First-principles data

Calculations on GaMe3 adsorbed on 4H-SiC(0001), with one OH on each top Si atom (coverage 1.02 per nm², intact) with r2SCAN+rVV10 (remark: an idealized termination) yield a shortest adsorbate-surface Ga(ads)···O(surf) contact (non-bonded) of 2.61 Å and a largest change in Ga–C bond distance upon adsorption of 0.013 Å.